| crystal | system | method | Wiberg bond order from Ni to the ligand's phosphoryl O | smallest Wiberg bond order among the Ni–OH2 bonds | largest Wiberg index between nickel and any aqua ligand |
|---|---|---|---|---|---|
| [Ni(C₂H₄O₇P₂)(H₂O)₄]²⁻(aq) | octahedral, triplet, ligand bound by 2 phosphoryl O, protonated at alcohol O; ligand, in any protonation state: 1-hydroxyethane-1,1-diphosphonate | ωB97M-V/SMD//B3LYP-D4 with no outer waters | 0.21 | 0.14 | 0.16 |